First-principles data

With DFT (r2SCAN), we obtain for Ti₅Fe₄In in P4/mmm an imaginary part of the interband dielectric function at 0.5 eV of 54, an imaginary part of the interband dielectric function at 0.75 eV of 36, an imaginary part of the interband dielectric function at 1 eV of 29, an imaginary part of the interband dielectric function at 1.25 eV of 27, an imaginary part of the interband dielectric function at 1.5 eV of 25 and an imaginary part of the interband dielectric function at 2 eV of 20.

With r2SCAN+rVV10, we obtain for RbIn₂GaI₈ in P3̄ an EFG Vzz (Rb) of 0.077 ×10²¹ V/m², a quadrupole asymmetry parameter for rubidium of 0.00, a modulus of the rubidium nuclear quadrupole coupling e²Qq/h of 0.248 MHz, a highest-frequency Rb NQR line of 0.124 MHz, an EFG Vzz (In) of -0.62 ×10²¹ V/m² and a quadrupole asymmetry parameter for indium of 0.00.

Calculations on ScZr₂Se in Cmcm with DFT (r2SCAN) yield a partial DOS of Sc 3d states at EF per eV and Sc atom of 0.60, a partial DOS of Zr 4d states at EF per eV and Zr atom of 0.65 and a partial DOS of Se 4p states at EF per eV and Se atom of 0.056.

With r2SCAN+rVV10, we obtain for CsAtF in I4/mmm an EFG Vzz (Cs) of -0.38 ×10²¹ V/m², a quadrupole asymmetry parameter for cesium of 0.00, a modulus of the cesium nuclear quadrupole coupling e²Qq/h of 0.031 MHz, a highest-frequency Cs NQR line of 0.007 MHz, an EFG Vzz (At) of 274 ×10²¹ V/m² and a quadrupole asymmetry parameter for astatine of 0.00.

With r2SCAN+U, we obtain for layered LiCoO2 in R-3m a mean Li Bader volume of 2.8 Å³, a mean Co Bader volume of 7.0 Å³ and a mean O Bader volume of 11.0 Å³.

Calculations on La₄InGe₃ in Pmm2 with DFT (r2SCAN) yield an elastic modulus c44 of 33.9 GPa, an elastic modulus c55 of 25.6 GPa and an elastic modulus c66 of 64.1 GPa.

With DFT (r2SCAN), we obtain for barium holmium tantalate in Fm3̄m a valence-band separation Ev1 − Ev2 of 0.00 eV.

With DFT (r2SCAN), we obtain for ZrAg₅ in C2/m an EFG Vzz (Zr) of 3.00 ×10²¹ V/m², a quadrupole asymmetry parameter for zirconium of 0.91, a modulus of the zirconium nuclear quadrupole coupling e²Qq/h of 12.7 MHz and a highest-frequency Zr NQR line of 3.42 MHz.

Calculations on Ta₂VTe₆ in C2/m with r2SCAN+rVV10 yield an atomic volume of 28.0 Å³ per atom.

Calculations on Ba₂Cu₃AmO₆ in P4/mmm with r2SCAN+U yield an unsigned on-site spin magnetic moment (Am, w/ SOC) of 5.19 μ_B.

Calculations on B8O in Pm with hybrid DFT (HSE06) yield a calculated band gap of 2.88 eV.

Calculations on tetragonal boropollucite CsSi₂BO₆ with DFT (r2SCAN) yield a bulk modulus B of 94 GPa.